* V_Ga near the interface of SiO₂ on the polar faces of GaN, 5.9 Å deep in GaN from interface 1, the Ga-polar (0001) face of GaN in contact with SiO₂, 4-fold N coordinated: HSE06 (remark: one site in one model; a metastable level; a broken-symmetry spin state; this method missed its lab check) transition level above valence band of GaN (+1/0) 0.73 eV, transition level below conduction band of GaN (+1/0) 2.48 eV, transition level above valence band of amorphous SiO2 (+1/0) 1.75 eV, transition level below conduction band of amorphous SiO2 (+1/0) 5.73 eV